Calculated properties

YZn$_{10}$Ga$_2$ in Fmmm
functional: r2SCAN
ε″ (interband, 0.5 eV): 79
ε″ (interband, 0.75 eV): 49
ε″ (interband, 1 eV): 53
ε″ (interband, 1.25 eV): 53
ε″ (interband, 1.5 eV): 52
ε″ (interband, 2 eV): 45

CaRh6As4 in P-6m2
functional: r2SCAN
ε″ (interband, 3 eV): 14
ε″ (interband, 5 eV): 8.2

Sr2Ge2Sb in P4/mbm
functional: r2SCAN+rVV10
ε″ (interband, 0.5 eV): 28
ε″ (interband, 0.75 eV): 16
ε″ (interband, 1 eV): 18
ε″ (interband, 1.25 eV): 29
ε″ (interband, 1.5 eV): 30
ε″ (interband, 2 eV): 21

AgNi$_2$AuO$_4$ in P$\bar{6}$m2
functional: r2SCAN+U
ε″ (interband, 3 eV): 4.1
ε″ (interband, 5 eV): 7.0

SrNiAuGa2 in P4/nmm
functional: r2SCAN
ε″ (interband, 3 eV): 7.0
ε″ (interband, 5 eV): 5.6

DyBe$_{13}$ in Fm$\bar{3}$c
functional: r2SCAN
ε″ (interband, 0.5 eV): 56
ε″ (interband, 0.75 eV): 19
ε″ (interband, 1 eV): 14
ε″ (interband, 1.25 eV): 14
ε″ (interband, 1.5 eV): 13
ε″ (interband, 2 eV): 17

Pt$_3$Sn$_4$ in C2/m
functional: r2SCAN
ε″ (interband, 0.5 eV): 35
ε″ (interband, 0.75 eV): 42
ε″ (interband, 1 eV): 34
ε″ (interband, 1.25 eV): 28
ε″ (interband, 1.5 eV): 25
ε″ (interband, 2 eV): 24

Y$_2$Pt$_4$AgAl$_3$ in P$\bar{4}$m2
functional: r2SCAN
ε″ (interband, 3 eV): 7.8
ε″ (interband, 5 eV): 6.9

Rh$_2$In$_2$Ga in P4/mbm
functional: r2SCAN
ε″ (interband, 3 eV): 9.8
ε″ (interband, 5 eV): 12

CsRu$_2$O$_8$ in R$\bar{3}$m
functional: r2SCAN
ε″ (interband, 3 eV): 1.5
ε″ (interband, 5 eV): 0.19

La$_5$Ni$_2$As in I4/mcm
functional: r2SCAN
ε″ (interband, 0.5 eV): 91
ε″ (interband, 0.75 eV): 68
ε″ (interband, 1 eV): 46
ε″ (interband, 1.25 eV): 31
ε″ (interband, 1.5 eV): 18
ε″ (interband, 2 eV): 17

ScPt$_6$Al in P4/mmm
functional: r2SCAN
ε″ (interband, 3 eV): 19
ε″ (interband, 5 eV): 9.4

Zr$_5$O$_2$N in C2/c
functional: r2SCAN
ε″ (interband, 3 eV): 12
ε″ (interband, 5 eV): 8.2

τ-Hf$_3$Ni$_{20}$B$_6$
functional: r2SCAN
ε″ (interband, 3 eV): 15
ε″ (interband, 5 eV): 9.1

PtHg$_2$ in P4/mmm
functional: r2SCAN
ε″ (interband, 3 eV): 8.5
ε″ (interband, 5 eV): 6.8

CaZn$_3$ in Cmcm
functional: r2SCAN
ε″ (interband, 3 eV): 13
ε″ (interband, 5 eV): 3.7

Ti4GeC2As in P-6m2
functional: r2SCAN
ε″ (interband, 3 eV): 16
ε″ (interband, 5 eV): 13

Rb$_3$Na$_4$Au$_4$ in Immm
functional: r2SCAN
ε″ (interband, 3 eV): 1.6
ε″ (interband, 5 eV): 3.1

Nb$_2$WB$_2$ in P4/mbm
functional: r2SCAN
ε″ (interband, 0.5 eV): 64
ε″ (interband, 0.75 eV): 50
ε″ (interband, 1 eV): 41
ε″ (interband, 1.25 eV): 37
ε″ (interband, 1.5 eV): 31
ε″ (interband, 2 eV): 24

Y$_4$GePS$_2$ in P2/m
functional: r2SCAN
ε″ (interband, 3 eV): 7.5
ε″ (interband, 5 eV): 6.8

Ba$_3$CaAg$_4$ in P4/mmm
functional: r2SCAN
ε″ (interband, 3 eV): 8.5
ε″ (interband, 5 eV): 3.9

HfTiBiP in P$\bar{3}$m1
functional: r2SCAN
ε″ (interband, 3 eV): 18
ε″ (interband, 5 eV): 8.6

Zr$_4$AuGeC$_2$ in P$\bar{6}$m2
functional: r2SCAN
ε″ (interband, 0.5 eV): 78
ε″ (interband, 0.75 eV): 46
ε″ (interband, 1 eV): 43
ε″ (interband, 1.25 eV): 24
ε″ (interband, 1.5 eV): 15
ε″ (interband, 2 eV): 14

Mg$_2$ZrPd$_9$ in P4/mmm
functional: r2SCAN
ε″ (interband, 0.5 eV): 64
ε″ (interband, 0.75 eV): 30
ε″ (interband, 1 eV): 20
ε″ (interband, 1.25 eV): 16
ε″ (interband, 1.5 eV): 16
ε″ (interband, 2 eV): 34

La2PdAu3Sn4 in P-4m2
functional: r2SCAN
ε″ (interband, 3 eV): 12
ε″ (interband, 5 eV): 7.2

MgTaSn in P4/nmm
functional: r2SCAN
ε″ (interband, 0.5 eV): 20
ε″ (interband, 0.75 eV): 17
ε″ (interband, 1 eV): 14
ε″ (interband, 1.25 eV): 9.7
ε″ (interband, 1.5 eV): 9.9
ε″ (interband, 2 eV): 19

YAuGa in P6$_3$/mmc
functional: r2SCAN
ε″ (interband, 3 eV): 7.6
ε″ (interband, 5 eV): 8.5

Y$_2$AuZn$_{16}$ in R3m
functional: r2SCAN
ε″ (interband, 3 eV): 21
ε″ (interband, 5 eV): 5.9

Li$_2$CuP in P6$_3$/mmc
functional: r2SCAN
ε″ (interband, 0.5 eV): 0.37
ε″ (interband, 0.75 eV): 0.06
ε″ (interband, 1 eV): 0.00
ε″ (interband, 1.25 eV): 0.00
ε″ (interband, 1.5 eV): 0.15
ε″ (interband, 2 eV): 3.0

TaNbMnB$_4$ in Imm2
functional: r2SCAN
ε″ (interband, 3 eV): 15
ε″ (interband, 5 eV): 11

Sr$_3$Cu$_2$Ge$_4$ in C2/m
functional: r2SCAN
ε″ (interband, 0.5 eV): 16
ε″ (interband, 0.75 eV): 20
ε″ (interband, 1 eV): 13
ε″ (interband, 1.25 eV): 11
ε″ (interband, 1.5 eV): 9.6
ε″ (interband, 2 eV): 13

MAX-phase Hf$_2$GeC
functional: r2SCAN
ε″ (interband, 3 eV): 14
ε″ (interband, 5 eV): 7.9